First-principles data

Al₅Au₃Mg in Imm2 / DFT-PBEsol / ΔHf: -0.45 eV per atom
orthorhombic BeSiN2 in Pna21 / DFT-r2SCAN / ΔHf: -1.40 eV per atom
Rh₄SiZn₃ in R-3m / DFT-r2SCAN / ΔHf: -0.66 eV per atom
Al₂BGaN₄ in P2₁ / DFT-r2SCAN / ΔHf: -1.18 eV per atom
Ba₂Cu₅F₃₆K₂Ti₅ in P-1 / r2SCAN+U / ΔHf: -3.12 eV per atom
Ba₂C₂Os in Cmcm / DFT-r2SCAN / ΔHf: 0.10 eV per atom
BeH(BH4) in C2221 / DFT-r2SCAN / ΔHf: -0.07 eV per atom
As₈CdGa₆Ge in F-43m / DFT-r2SCAN / ΔHf: -0.33 eV per atom
O₄TiW in C2/m / DFT-r2SCAN / ΔHf: -2.69 eV per atom
Cd₃Fe₇GaMnS₁₆ in C2 / DFT-r2SCAN / ΔHf: -0.63 eV per atom
Be₂GeN₂O in P2₁ / DFT-r2SCAN / ΔHf: -1.44 eV per atom
CCuFe in P-1 / DFT-r2SCAN / ΔHf: 0.07 eV per atom
HfO₆Ti₂ in Pbcn / DFT-r2SCAN / ΔHf: -3.48 eV per atom
N₂OPY in Pnma / DFT-r2SCAN / ΔHf: -1.28 eV per atom
Fe₂PdS₄ in Imma / r2SCAN+rVV10 / ΔHf: -0.47 eV per atom
B₈O₂₄SnV₇ in R-3 / r2SCAN+U / ΔHf: -2.58 eV per atom
CuF₂Hf in P2/c / DFT-r2SCAN / ΔHf: -2.52 eV per atom
Zn2Ga3Ge5 in C2 / DFT-r2SCAN / ΔHf: 0.08 eV per atom
NiPb₃Pr₅ in P6₃/mcm / DFT-r2SCAN / ΔHf: -0.64 eV per atom
Nb₂O₅V in Cmc2₁ / r2SCAN+U / ΔHf: -2.74 eV per atom
Fe₄N₃ in P-43m / DFT-r2SCAN / ΔHf: 0.07 eV per atom
Ti4O5N in I212121 / DFT-r2SCAN / ΔHf: -2.88 eV per atom
wurtzite lithium bromide / r2SCAN+rVV10 / ΔHf: -1.72 eV per atom; vs expt.: LiBr (NaCl type, Fm-3m): formation enthalpy = -83.9 kcal/mol, or -1.82 eV/atom (298 K)
Bi₂Te₅W in R-3m / r2SCAN+rVV10 / ΔHf: -0.02 eV per atom